CH₃N(ads) → CH₃(ads) + N(ads) on tetragonal MoSi₂(110) (Mo/Si termination) | rev-vdW-DF2 (remark: this method missed its lab check) | barrier height from the adsorbed reactant to the transition state: 1.53 eV
reaction Ir(cod)(Cp)* → Ir(cod)* + (Cp)* on Ir(111) precovered with 5.6 NH per nm², 1.61 nm² cell, cod: 1,5-cyclooctadiene | r²SCAN+rVV10//rev-vdW-DF2 (remark: the same calculation in rev-vdW-DF2 missed its lab check on clean surfaces' barriers; the layer has a lower arrangement that the search missed; the search may have missed a lower arrangement of the layer; the saddle is mainly another motion than the bond's breaking) | barrier height from the adsorbed reactant to the transition state: 1.63 eV | transition-state energy referenced to the vapor-phase reactant: 0.36 eV
the reaction AlH(EtCp)* → Al(EtCp)* + H* on Al-terminated NiAl(100) | r²SCAN+rVV10//rev-vdW-DF2 (remark: the same calculation in rev-vdW-DF2 missed its lab check; an adsorbate's ring lies on the surface, and has nearly left its metal) | barrier height from the adsorbed reactant to the transition state: 0.69 eV
H abstraction from Ru(acac)3* by the Ru(10-11) surface to form Ru(CH₃C(O)CHC(CH₂)O)(acac)2* and H*, acac: acetylacetonate | r²SCAN+rVV10//rev-vdW-DF2 (remark: the same calculation in rev-vdW-DF2 missed its lab check; close to its periodic image, so may depend on the cell's size) | barrier height from the adsorbed reactant to the transition state: 0.09 eV
surface reaction SiH₂I₂_ad → SiH₂I_ad + I_ad on Si-terminated NbSi₂(10-12) in the presence of 16.3 coadsorbed F per nm², 1.53 nm² cell | optB88-vdW//rev-vdW-DF2 (remark: the same calculation in rev-vdW-DF2 missed its lab check on clean surfaces' barriers; the surface itself rearranges; it may split as it lands; the layer has a lower arrangement that the search missed; the layer rearranges into a higher form than its reference, and a lower one may exist; may include a further rebuilding of the surface; only an estimate, as no saddle converged) | barrier height from the adsorbed reactant to the transition state: 2.36 eV
reaction TiCpCl3* → Ti(cyclo[CCHCHCHCH])Cl3* + H* on Al-terminated γ-TiAl(110) precovered with 6.6 H per nm², 1.37 nm² cell | r²SCAN+rVV10//rev-vdW-DF2 (remark: the same calculation in rev-vdW-DF2 missed its lab check on clean surfaces' barriers; the energy of spin polarization is rev-vdW-DF2's; the layer rearranges into a lower form than its reference; the layer has a lower arrangement that the search missed; counts from the reactant's rearranged layer; the top may be too high, as its layer is in a higher form than the reactant's; the slab's lower magnetic state isn't used) | barrier height from the adsorbed reactant to the transition state: 1.34 eV
the reaction Si3H8* → SiH3SiH2SiH2* + H* on Si-terminated CoSi2(111) precovered with 3.4 (EtCp) per nm², 1.49 nm² cell | rev-vdW-DF2 (remark: this method missed its lab check on clean surfaces' barriers; the layer has a lower arrangement that the search missed; the barrier may be too high, as the path starts above the reactants' lowest state) | barrier height from the adsorbed reactant to the transition state: 1.91 eV | transition-state energy referenced to the vapor-phase reactant: 1.47 eV
elementary step CH₃CH(CH₃)OH* → CH₃CH(CH₂)OH* + H* on Cl-covered Mo(110) with 8.0 preadsorbed Cl atoms per nm², 1.12 nm² cell | RPBE//rev-vdW-DF2 (remark: the layer rearranges into a higher form than its reference, and a lower one may exist; the barrier may be too high, as the path starts above the reactants' lowest state; the reactant is unbound in this method, so this means little) | barrier height from the adsorbed reactant to the transition state: 2.08 eV
reaction iPr-amd* → CH3CH(CH2)NC(CH3)NCH(CH3)CH3* + H* on Ni/Si-terminated NiSi(010) (axes b < a < c), iPr-amd: N,N'-diisopropylacetamidinate | optB88-vdW//rev-vdW-DF2 (remark: the same calculation in rev-vdW-DF2 missed its lab check) | barrier height from the adsorbed reactant to the transition state: 1.09 eV
reaction Rh(acac)(cod)* → Rh(CH3C(O)CHC(CH2)O)(cod)* + H* on Rh(211) precovered with 5.6 Al per nm², 1.78 nm² cell, acac: acetylacetonate, cod: 1,5-cyclooctadiene | r²SCAN+rVV10//rev-vdW-DF2 (remark: the same calculation in rev-vdW-DF2 missed its lab check on clean surfaces' barriers; it may split as it lands; the slab's lower magnetic state isn't used) | barrier height from the adsorbed reactant to the transition state: 0.57 eV
the reaction CNH* → CN* + H* on Al/Cu-terminated θ-CuAl2(101) | RPBE//rev-vdW-DF2 (remark: a much lower path may exist) | barrier height from the adsorbed reactant to the transition state: 0.92 eV
H elimination from adsorbed Rh(CH₂CHCH₂)(CO)₂ to adsorbed Rh(CH₂CHCH)(CO)₂ on Si-terminated RhSi(011) (MnP-type, lattice axes b < a < c) carrying 7.6 Cl/nm², 1.58 nm² cell | RPBE//rev-vdW-DF2 (remark: the layer rearranges into a higher form than its reference, and a lower one may exist; the barrier may be too low, as DFT didn't follow the whole path; the reactant is unbound in this method, so this means little) | barrier height from the adsorbed reactant to the transition state: 0.82 eV